DFT results

## PdSnSe₄, ultrathin sheet
HSE06 results
E_vac − E_VBM: 6.2 eV

## Rb2CdF2Cl2 [I4/mmm], (100) surface, 9.1 Å film
r2SCAN results
E_vac − E_VBM: 6.4 eV

## trigonal Fr₂ThI₆ [P3̄m1], (101̄0)-oriented surface, t_film = 14.5 Å
LDA results
E_vac − E_VBM: 5.8 eV

## tetragonal ordered PbSnS₀.₅Se₁.₅ [P4mm], (110)-oriented surface, t_film = 11.9 Å
LDA results
E_vac − E_VBM: 4.4 eV

## monoclinic ZrVS₄ [Pc], (010)-oriented surface, t_film = 6.0 Å
HSE03 results
E_vac − E_VBM: 6.8 eV

## tetragonal BeCdSe₂ [I4̄2d], (110)-oriented surface, t_film = 4.0 Å
HSE06 results
E_vac − E_VBM: 6.8 eV

## KLi2AsBr6 [R-3], (10-10) surface, 7.7 Å film
PBEsol results
E_vac − E_VBM: 6.4 eV

## rhombohedral CsBr₃ (cesium tribromide) [R3̄m], (112̄0)-oriented surface, t_film = 12.8 Å
r2SCAN results
E_vac − E_VBM: 6.5 eV

## tetragonal BaMg₂Bi₂ [I4/mmm], (101)-oriented surface, t_film = 13.2 Å
AM05 results
E_vac − E_VBM: 4.0 eV

## orthorhombic ordered Cd₀.₅Zn₀.₅Te [Pmc2₁], (010)-oriented surface, t_film = 7.7 Å
r2SCAN results
E_vac − E_VBM: 5.4 eV

## SnGe4C [I-4m2], (100) surface, 7.6 Å film, hydrogen-capped
HSE06 results
E_vac − E_VBM: 4.0 eV

## LiCdBO3 [P-1], (001) surface, 11.0 Å film
HSE06 results
E_vac − E_VBM: 6.9 eV

## PbHg4Se5 [Imm2], (100) surface, 6.6 Å film
HSE06 results
E_vac − E_VBM: 5.5 eV

## RbInP [C2/m], (010) surface, 10.4 Å film
HSE06 results
E_vac − E_VBM: 2.8 eV

## orthorhombic ordered Cd₀.₈Zn₀.₂S₀.₈Te₀.₂ [Imm2], (010)-oriented surface, t_film = 8.3 Å
r2SCAN+rVV10 results
E_vac − E_VBM: 5.3 eV

## monoclinic ordered Sn₀.₈Ge₀.₂S₀.₂Se₁.₈ [Cm], ultrathin sheet, 2L
optB88-vdW results
remark: doubtful
E_vac − E_VBM: 6.0 eV